Simulation summary

Formula, Symmetry, System, Functional, Remark, Result
NiSi, Pnma, "Co in solid solution, chemical-potential range limited by precipitation of the pure elements or by vacancies forming spontaneously, without other compounds as competing phases", r²SCAN, this method missed its lab check; this route is in doubt, "Q (V_Si mechanism, equilibrium, Ni-rich, from the most stable site) 2.41 eV; activation energy for Si-vacancy-mediated diffusion at equilibrium under Si-rich conditions, referenced to the most stable site 5.25 eV"
CoSi2, Fm-3m, "Sn in solid solution, chemical-potential range limited by precipitation of the pure elements or by vacancies forming spontaneously, without other compounds as competing phases", RPBE on r2SCAN geometries, the same calculation in r2SCAN missed its lab check; this route is in doubt, "Q (V_Si mechanism, equilibrium, Co-rich, from the most stable site) 2.48 eV; activation energy for Si-vacancy-mediated diffusion at equilibrium under Si-rich conditions, referenced to the most stable site 3.09 eV"